First-principles data

| Formula | Symmetry | Case | Method | avg. 1NN radial relaxation around the defect (+ outward, − inward) [angstrom] | Maximum host-atom displacement [angstrom] |
|---|---|---|---|---|---|
| LaPd4Ag2 | I4/mmm | neutral Ag-on-Pd antisite, 28-atom cell | r2SCAN | 0.022 | 0.128 |